We ran r2SCAN with spin-orbit coupling on LaSeS (P2₁/c, #14) and found that its E_inv (r2SCAN, negative for inverted bands) is 1.33 eV.